DFT results

## TiTaN2 [I41/amd], diffusion of interstitial Li, ordered alloy
PBEsol on r2SCAN geometries results
remark: not checked against measurements
migration barrier in all three dimensions: 1.28 eV
dissolution energy of Li at the rate-limiting saddle point (reference: bulk lithium): 5.36 eV

## 3C-SiC [F-43m], diffusion of interstitial Zn, path: the lowest for long-range travel, charge +2
DFT-PBEsol results
remark: not checked against measurements
migration barrier E_m: 1.76 eV
migration volume (positive if pressure raises the barrier): 1.1 Å³
rate of change of the diffusion barrier with equibiaxial tensile strain in the (001) plane: -21 meV/%
minimum strain derivative of the migration barrier over orientations, uniaxial stress along [110] (tensile strain positive): -50 meV/%
highest change in migration barrier per unit tensile strain over all orientations, uniaxial stress along [110]: 28 meV/%

## NiSi [Pnma], Na migration by the vacancy mechanism, on Si's site, paired with a vacancy of Si, axes b < a < c
DFT-r2SCAN results
remark: not checked against measurements; activation energies built on it missed their lab check
migration energy along [010]: 1.50 eV
upper bound on the barrier to 3D long-range migration, E_m: 1.71 eV
peak energy of the highest impurity–vacancy exchange step, measured from the most strongly bound impurity–vacancy pair: 0.21 eV

## diffusion of the Al self-interstitial in bulk CoAl
DFT-r2SCAN results
remark: this method missed its lab check; the defect's lowest form includes an antisite, and might come apart; a path might leave an antisite behind; the host has moments that may be an artifact; not relaxed in its magnetic state
migration activation energy: 0.62 eV

## tetragonal GeO2, diffusion of interstitial C, path: the lowest for long-range travel along one line, charge +4
DFT-r2SCAN results
remark: not checked against measurements
migration barrier E_m: 1.29 eV
migration volume (positive if pressure raises the barrier): 0.4 Å³
rate of change of the diffusion barrier with equibiaxial tensile strain in the (001) plane: 148 meV/%
minimum strain derivative of the migration barrier over orientations, uniaxial stress along [100] (tensile strain positive): 2 meV/%
highest change in migration barrier per unit tensile strain over all orientations, uniaxial stress along [100]: 77 meV/%

## monoclinic HfO2 [P21/c], B migration by the interstitial mechanism, path: the lowest for long-range travel along one line, charge +3
DFT-PBEsol results
remark: not checked against measurements
migration barrier E_m: 0.53 eV

## WN [Pm-3m], diffusion of interstitial Li
optB86b-vdW on r2SCAN geometries results
remark: not checked against measurements
migration barrier in all three dimensions: 7.05 eV
dissolution energy of Li at the rate-limiting saddle point (reference: bulk lithium): 5.18 eV

## alpha-quartz SiO2, diffusion of interstitial Au, path: the lowest for long-range travel along one line, charge +1
DFT-r2SCAN results
remark: not checked against measurements
migration barrier E_m: 0.23 eV

## TiSi2 [Cmcm], Ti–Si vacancy pair
RPBE results
remark: the same calculation in r2SCAN missed its lab check on diffusion in compounds; a lower path may exist
migration barrier along the a axis: 1.97 eV
activation energy for diffusion along a (formation + migration), stoichiometric crystal at 300 °C: 3.78 eV
migration barrier along b: 2.81 eV
b-axis diffusion activation energy, E_f + E_m, stoichiometric crystal at 300 °C: 4.61 eV
c-axis migration barrier: 1.98 eV
c-axis diffusion activation energy Q, E_f + E_m, stoichiometric composition at 300 °C: 3.79 eV

## Zr [P63/mmc], Ti diffusion via vacancies, occupying the Zr lattice site, associated with a missing Zr atom
RPBE on r2SCAN geometries results
remark: not checked against measurements
migration energy in the (001) plane: 0.84 eV
upper bound on the barrier to 3D long-range migration, E_m: 0.88 eV
peak energy of the highest impurity–vacancy exchange step, measured from the most strongly bound impurity–vacancy pair: 0.84 eV
vacancy–solute binding energy, positive for attraction: 0.01 eV

## TiAlN2 [I41/amd], diffusion of interstitial Ni, ordered alloy
optB86b-vdW on r2SCAN geometries results
remark: not checked against measurements
migration energy along [100]: 1.23 eV
migration barrier in all three dimensions: 1.26 eV
dissolution energy of Ni at the rate-limiting saddle point (reference: bulk nickel): 7.19 eV

## PdAl [P213], Al monovacancy
RPBE results
remark: the same calculation in r2SCAN missed its lab check on diffusion in compounds
migration barrier E_m: 0.92 eV
Q (formation plus migration), stoichiometric crystal at 300 °C: 2.50 eV

## hcp Co [P63/mmc], diffusion of interstitial F, path: the lowest for long-range travel
DFT-PBEsol results
migration barrier E_m: 0.40 eV

## TaSi2 [P6222], interstitial Si
RPBE results
remark: the same calculation in r2SCAN missed its lab check on diffusion in compounds
basal-plane migration energy: 0.48 eV
Q⊥c (formation plus migration), stoichiometric crystal at 300 °C: 4.50 eV
E_m (⊥ c) from the lowest metastable minimum on the path: 0.14 eV
c-axis migration barrier: 0.48 eV
c-axis diffusion activation energy Q, E_f + E_m, stoichiometric composition at 300 °C: 4.50 eV
diffusion barrier along [001] with the lowest metastable state along the pathway as the energy zero: 0.14 eV

## W2C [P-31m], Ru diffusion via vacancies, occupying the W lattice site, associated with a missing W atom
optB86b-vdW on r2SCAN geometries results
remark: not checked against measurements; activation energies built on it missed their lab check
migration energy along [001]: 2.88 eV
upper bound on the barrier to 3D long-range migration, E_m: 3.10 eV
peak energy of the highest impurity–vacancy exchange step, measured from the most strongly bound impurity–vacancy pair: 2.28 eV

## NiAl [Pm-3m], Ni-Al divacancy
DFT-r2SCAN results
remark: this method missed its lab check on diffusion in compounds; its lowest form is 2 × Ni vacancy plus Ni on Al's site; a lower path may exist
migration barrier E_m: 1.57 eV
Q (formation plus migration), stoichiometric crystal at 300 °C: 3.44 eV
migration barrier relative to the lowest metastable state along the path: 1.47 eV
E_sp − E_unrec, saddle point minus unreconstructed defect: 0.96 eV